Computed values

formula & space group & case & theory & remark & surface energy [J/m²] \\
\hline
Ca2ZrO4 & Pbam & (100) surface, 5.7 Å film & SevenNet-l3i5 (machine-learned potential) & - & 1.28 \\
UHg$_2$ & P6/mmm, No. 191 & (11$\bar{2}$0) face, 12.7 Å film & MACE-MPA-0 (machine-learned potential) & - & 0.72 \\
Pd3In & P63/mmc & (0001) surface, 6.8 Å film & r2SCAN+rVV10 & - & 1.61 \\
Ru$_2$Ni & Cmcm, No. 63 & (001) face, 8.4 Å film & HSE06 & doubtful: it includes the strain energy of another functional's geometry & 2.50 \\
YNi$_4$Ga$_2$Al & R$\bar{3}$m, No. 166 & (11$\bar{2}$0) face, 6.0 Å film & HISS & doubtful: it includes the strain energy of another functional's geometry & 1.68 \\
MgCdSSe & Cm, No. 8 & (010) face, 4.2 Å film & r²SCAN & - & 0.41 \\
Ir8Cu & I4/mmm & (100) surface, 4.0 Å film & BEEF-vdW & doubtful: it includes the strain energy of another functional's geometry & 2.73 \\
Ti$_2$Bi & I4/mmm, No. 139 & (100) face, 4.1 Å film & HSE06 & doubtful: it includes the strain energy of another functional's geometry & 1.35 \\
Ti$_5$O$_2$ & C2/c, No. 15 & (001) face, 5.4 Å film & GGA-PBEsol & - & 2.19 \\
Hf$_2$CuGa & Fm$\bar{3}$m, No. 225 & (110) face, 9.2 Å film & GGA-PBEsol & - & 1.88 \\
LaNiGa & P6$_3$/mmc, No. 194 & (11$\bar{2}$0) face, 8.5 Å film & HSE06 & doubtful: it includes the strain energy of another functional's geometry & 1.13 \\
SrMg$_2$Ir$_2$ & I4/mmm, No. 139 & (100) face, 10.9 Å film & HSE06 & doubtful: it includes the strain energy of another functional's geometry & 1.25 \\
HfB$_{12}$ & Fm$\bar{3}$m, No. 225 & (001) face, 3.7 Å film & LDA & - & 4.08 \\
Ba2Ag2AsSb & P-6m2 & (11-20) surface, 4.7 Å film & PET-MAD-S 1.6+D3(BJ) (machine-learned potential) & - & 0.85 \\
HfGa2 & Cmmm & (010) surface, 12.7 Å film & r²SCAN & - & 1.43 \\
Mg2Sc2Pt3 & R-3m & (11-20) surface, 9.1 Å film & GGA-PBEsol & - & 1.36 \\
WMoPd$_4$ & P4/mmm, No. 123 & (101) face, 10.6 Å film & r2SCAN+SOC & - & 2.19 \\
CsLiSeO$_4$ & F$\bar{4}$3m, No. 216 & (110) face, 5.8 Å film & HSE06 & - & 0.18 \\
Heusler ScCu$_2$Ga & - & (110) face, 8.6 Å film & HISS & doubtful: it includes the strain energy of another functional's geometry & 1.58 \\
Ir$_5$Rh & Amm2, No. 38 & (110) face, 5.8 Å film & BLYP & doubtful: it includes the strain energy of another functional's geometry & 2.01 \\
LaSn & Cmcm, No. 63 & (001) face, 6.6 Å film & r2SCAN+SOC & doubtful: it includes the strain energy of another functional's geometry & 0.86 \\
CaSn$_2$Bi$_2$ & R$\bar{3}$m, No. 166 & (10$\bar{1}$1) face, 11.6 Å film & LDA & doubtful: it includes the strain energy of another functional's geometry & 0.84 \\
Rb4OBr2 & I4/mmm & (001) surface, 8.5 Å film & optPBE-vdW & - & 0.15 \\
UCoAs$_2$ & P4/nmm, No. 129 & (100) face, 5.9 Å film & GGA-PBEsol & - & 1.53 \\